| formula | space group | theory | result | lab value |
|---|---|---|---|---|
| W4ZnCu3O16 | P1, No. 1 | r2SCAN shifted to the HSE06 gap | refractive index at 589 nm (at 31° from c) 2.11; refractive index at 589 nm (at 24° from b) 2.33; refractive index at 589 nm (at 28° from a) 2.37 | - |
| AuPbLiS2 | P2/c, No. 13 | r2SCAN shifted to the HSE06 gap | refractive index at 589 nm (at 26° from c) 2.99; refractive index at 589 nm (at 13° from a) 3.18; refractive index at 589 nm (along b) 3.25 | - |
| hexagonal GeSb2Te4 | R-3m | r2SCAN+rVV10 shifted to the HSE06 gap | refractive index at 589 nm (across c) 4.46; refractive index at 589 nm (along c) 5.74 | GeSb2Te4 (amorphous): refractive index = 4.1 (film, at 650 nm) |
| ThNCl | P4/nmm, No. 129 | r2SCAN shifted to the HSE06 gap | refractive index at 589 nm (across c) 2.38; refractive index at 589 nm (along c) 2.31 | - |
| HfCu2Ba2S5 | C2/m, No. 12 | r2SCAN shifted to the HSE06 gap | refractive index at 589 nm (at 5° from a) 2.60; refractive index at 589 nm (along b) 2.84; refractive index at 589 nm (nearly perpendicular to the ab plane) 2.87 | - |
| V3MnO8 | C2, No. 5 | r2SCAN+U shifted to the HSE06 gap | refractive index at 589 nm (at 23° from c) 2.00; refractive index at 589 nm (at 23° from a) 2.02; refractive index at 589 nm (along b) 2.04 | - |
| Rh3GaNa4S8 | R-3m, No. 166 | r2SCAN shifted to the HSE06 gap | refractive index at 589 nm (across c) 3.26; refractive index at 589 nm (along c) 2.73 | - |
| V4Y3PrO16 | C222, No. 21 | r2SCAN shifted to the HSE06 gap | refractive index at 589 nm (along a) 2.19; refractive index at 589 nm (along b) 2.01; refractive index at 589 nm (along c) 2.01 | - |
| monoclinic As2Se3 | P21/c | r2SCAN+rVV10 shifted to the HSE06 gap | refractive index at 589 nm (along b) 3.29; refractive index at 589 nm (at 7° from a) 3.50; refractive index at 589 nm (nearly perpendicular to the ab plane) 3.80 | refractive index = 3.24 (monoclinic, single crystal, at 632 nm, principal index n1, larger of two listed) |
| PdCsCl3 | Ibam, No. 72 | r2SCAN+rVV10 shifted to the HSE06 gap | refractive index at 589 nm (along a) 2.06; refractive index at 589 nm (along b) 1.99; refractive index at 589 nm (along c) 1.66 | - |
| C20H22Mo2N2O8 | P-1, No. 2 | r2SCAN+rVV10 shifted to the HSE06 gap | refractive index at 589 nm (at 37° from b) 1.76; refractive index at 589 nm (at 52° from a) 1.92; refractive index at 589 nm (at 32° from c) 2.31 | - |
| PdCu2K2Br6 | C2/m, No. 12 | r2SCAN+rVV10 shifted to the HSE06 gap | refractive index at 589 nm (at 9° from a) 2.00; refractive index at 589 nm (nearly perpendicular to the ab plane) 3.00; refractive index at 589 nm (along b) 4.32 | - |
| C6H12N2O7P2 | P-1 | r2SCAN+rVV10 shifted to the HSE06 gap | refractive index at 589 nm (at 34° from b) 1.55; refractive index at 589 nm (at 41° from a) 1.72; refractive index at 589 nm (at 36° from c) 1.75 | - |
| Sc7CoCl12 | R-3, No. 148 | r2SCAN shifted to the HSE06 gap | refractive index at 589 nm (across c) 1.94; refractive index at 589 nm (along c) 2.05 | - |
| TiGaCs2I6 | Immm, No. 71 | r2SCAN+U+rVV10 shifted to the HSE06 gap | refractive index at 589 nm (along a) 2.67; refractive index at 589 nm (along b) 2.63; refractive index at 589 nm (along c) 2.72 | - |
| NpTlNa2Cl6 | R3, No. 146 | r2SCAN+rVV10 shifted to the HSE06 gap | refractive index at 589 nm (across c) 1.74; refractive index at 589 nm (along c) 1.75 | - |